Computed values

Formula & Case & Theory & Remark & Result \\
\hline
gas-phase reaction GaMe2(NiPr2) → GaHMe2 + iPrN=CMe2 & - & CCSD(T)//PBE0-D3(BJ) & not checked against measurements & reaction enthalpy ΔHr at T = 298 K 120.2 kJ mol⁻¹ \\
homogeneous gas reaction in which SiCl4 and Si2H6 swap ligands to yield SiHCl3 and SiH3SiH2Cl & - & CCSD(T)//ωB97X-D3(BJ) & not checked against measurements & enthalpy change of the reaction at 298 K 1.4 kJ mol⁻¹ \\
gas-phase reaction Hf(N(CH3)2)3Cp → Hf(N(CH3)2)3 + Cp & - & ωB97M(2)//PBE0-D3(BJ) & not checked against measurements & reaction enthalpy ΔrH at T = 298 K 439.1 kJ mol⁻¹ \\
gas-phase reaction Zr(N(CH3)2)3Cp → Zr(CH3NCH2)(N(CH3)2)Cp + HN(CH3)2 & - & PBE0-D3(BJ) & not checked against measurements & reaction enthalpy ΔrH at T = 298 K 200.2 kJ mol⁻¹; entropy change of the reaction at 298 K and 1 bar 171 J/(mol K) \\
gas-phase reaction cyclo[C(CH2CH3)(SiCl3)CHCHCHCH] → cyclo[C(SiCl3)CHCHCHCH] + C2H5 & - & r2SCAN+rVV10//PBE0-D3(BJ) & - & reaction enthalpy ΔrH at T = 298 K 259.9 kJ mol⁻¹ \\
the gas-phase reaction Rh(CH2CHCH2)3 → Rh(CH2CHCH2) + CH2CHCH2CH2CHCH2 & - & RPBE//PBE0-D3(BJ) & not checked against measurements & reaction enthalpy ΔrH at T = 298 K 152.0 kJ mol⁻¹ \\
gas-phase abstraction Ru(CH2CHCHCH2)(PhEt) + OH → Ru(cyclo[C(CH2CH2)CHCHCHCHCH])(CH2CHCHCH2) + H2O & PhEt: ethylbenzene & PBE0-D3(BJ)//ωB97X-D3(BJ) & the same calculation in ωB97M-V missed its lab check on transition metals' reaction enthalpies & enthalpy change of the reaction at 298 K -70.0 kJ mol⁻¹ \\
gas-phase reaction Ga(nPr)Cl2 → GaHCl2 + propene & - & CCSD(T)//PBE0-D3(BJ) & not checked against measurements & reaction enthalpy ΔHr at T = 298 K 117.8 kJ mol⁻¹ \\
gas-phase reaction GaEt3 + H2S → GaEt2(SH) + C2H6 & - & CCSD(T)//PBE0-D3(BJ) & not checked against measurements & reaction enthalpy ΔHr at T = 298 K -122.7 kJ mol⁻¹ \\
gas-phase reaction Ti(C5Me5)(OMe)3 + H2O → Ti(C5Me5)(OH)(OMe)2 + MeOH & - & ωB97M-V//PBE0-D3(BJ) & not checked against measurements & reaction enthalpy ΔHr at T = 298 K 8.9 kJ mol⁻¹; reaction Gibbs free energy at 298 K and 1 bar 4 kJ mol⁻¹; reaction Gibbs free energy at 500 K and 1 bar -1 kJ mol⁻¹; reaction Gibbs free energy at 700 K and 1 bar -6 kJ mol⁻¹ \\
the gas-phase reaction SiMe3(NiPr2) → SiMe3(NHiPr) + propene & - & ωB97M-V//PBE0-D3(BJ) & not checked against measurements & reaction enthalpy ΔHr at T = 298 K 55.0 kJ mol⁻¹; reaction Gibbs free energy at 298 K and 1 bar -5 kJ mol⁻¹; reaction Gibbs free energy at 500 K and 1 bar -46 kJ mol⁻¹; reaction Gibbs free energy at 700 K and 1 bar -86 kJ mol⁻¹ \\
gas-phase reaction SiH3(OEt) → SiH4 + MeCHO & - & ωB97M(2)//PBE0-D3(BJ) & not checked against measurements & reaction enthalpy ΔHr at T = 298 K 144.8 kJ mol⁻¹ \\